Calculated properties

- rock-salt magnesia: GW (G₀W₀@PBE) theoretical bandgap 6.9 eV; vs observed: band gap = 7.8 eV (rock-salt, approximate)
- 2H-copper indium oxide (P63/mmc): MACE-MPA-0 (machine-learned potential) elastic tensor component C44 16.28 GPa, polycrystalline Poisson's ratio ν (Hill average) 0.366, longitudinal wave velocity of the polycrystalline aggregate 5.002 km/s, S-wave velocity of the polycrystalline material 2.299 km/s, Debye temperature from elastic wave velocities 317.0 K